| Crystal | Symmetry | System | measured | Theory | Remark | CBM depth below vacuum [eV] |
|---|---|---|---|---|---|---|
| As₂Ga₃Sb(010) surface | Imm2, No. 44 | 12.6 Å film | - | PBE | - | 4.03 |
| GeBiSbTe4 | R3m | sheet, 2 layers | - | HSEsol | doubtful | 4.36 |
| YNbO4 | P2/c | (010) surface, 10.8 Å film | - | PBE0@PBE | - | 2.71 |
| HgO₄S(100) surface | Pmn2₁, No. 31 | 13.1 Å film | - | PBE | - | 5.95 |
| 3C-SiC | F-43m | (110) surface, 7.8 Å film, hydrogen-capped | - | optB88-vdW | - | 3.04 |
| ordered Mg₀.₅Cd₀.₂₅Zn₀.₂₅O(112̄0) surface | R3m, No. 160 | 7.8 Å film | - | PBE | - | 4.47 |
| wurtzite MgO(101̄0) surface | - | 11.4 Å film | MgO (rocksalt, Fm-3m): electron affinity 0.85 eV (300 K) | PBE | - | 2.53 |
| GaS₂Tl | P3m1, No. 156 | freestanding sheet, 1 layer | - | PBEsol+D3 | doubtful | 5.26 |